First-principles data

HSE06 on r2SCAN geometries run on amorphous InGaZnO₄ quenched at 270 K/ps, Ga atom (bonded to 4 O; 2.54 Å from the defect) at an O vacancy holding one H (charge +1; as H on metal; the missing O was bonded to 1 In and 3 Zn; nearest metals Zn at 1.9 Å, Zn at 2.3 Å, In at 2.6 Å, Zn at 2.9 Å and Ga at 3.2 Å) (remark: such values missed their lab check; a learned potential made the glass; includes a lasting rearrangement of the glass; the sign means little, as η is near 1) finished: quadrupole coupling C_Q of ⁷¹Ga = -18.8 MHz